First-principles data

RuSb2Y (space group P4/nmm)
functional: PET-MAD-S 1.6 (machine-learned potential)
bulk modulus B0: 84 GPa

Nb5Ni9Ti (space group Cm)
functional: PET-OMat-S (machine-learned potential)
transverse acoustic velocity vT in polycrystalline form: 2.353 km s⁻¹
Debye temperature derived from elastic moduli: 331.5 K

Fe3S8 (space group R-3), neutral S vacancy defect (4-fold site), 33-atom supercell
functional: r2SCAN
electronic density of states near the Fermi level (within about 0.4 eV): 0.287 states/eV per atom
spin polarisation of the electronic states near the Fermi level: -40.34 %
total magnetic moment per cell: 8.001 μB
highest spin moment of any atom: 1.200 μB

211 MAX phase AlCNb2, Pd atom occupying an Al lattice site, 1 out of 8
functional: HSE06
electronic density of states near the Fermi level (within about 0.4 eV): 0.346 states/eV per atom

Cu2La, (110)-oriented slab, ~13 Å thick, outermost Cu replaced by Au
functional: BEEF-vdW
E_vac − EF: 3.62 eV

GeLaTa(100) slab (space group P4/nmm), t_film = 10.1 Å
functional: BEEF-vdW
remark: doubtful: it includes the strain energy of another functional's geometry
surface energy per unit area: 1.54 J m⁻²

Ba2Ga3Mg6 (space group P31m)
functional: LDA
electronic density of states near the Fermi level (within about 0.4 eV): 0.670 states/eV per atom

MgS3Sr2(10-10) slab (space group P-3m1), t_film = 14.0 Å
functional: HSE06
calculated electronic band gap: 2.50 eV

MnMoNbTa (space group P4mm), Cr atom occupying a Mn lattice site, 1 out of 8
functional: r²SCAN+rVV10
substitution energy E_sub: 0.29 eV

O2ScSn(11-20) slab (space group R-3m), t_film = 9.6 Å
functional: PBEsol
E_vac − EF: 3.49 eV

HfSe6Sn2 (space group P-31m)
functional: r²SCAN+D3(BJ)
calculated Eg^dir: 0.604 eV

Cd2MgTe3(010) slab (space group Cc), t_film = 20.6 Å
functional: HSE06
surface energy per unit area: 0.29 J m⁻²

InN6Sc4Y (space group P3m1), neutral N vacancy defect (site 6 of 6), 36-atom supercell
functional: r²SCAN+D3(BJ)-ATM
calculated widest DOS gap near the Fermi level EF: 0.353 eV
calculated highest occupied to lowest unoccupied eigenvalue gap: 0.000 eV

AsCd2Ge2P3 (space group C2)
functional: r²SCAN0
calculated electronic band gap: 2.19 eV

Ir2Rh(001) slab (space group Immm), t_film = 12.1 Å
functional: r²SCAN+SOC
remark: doubtful: it includes the strain energy of another functional's geometry
surface energy per unit area: 3.30 J m⁻²

chalcopyrite BCuSe2, In atom occupying a Cu lattice site, 1 out of 10
functional: RS-DDH
calculated widest DOS gap near the Fermi level EF: 1.097 eV
calculated highest occupied to lowest unoccupied eigenvalue gap: 0.868 eV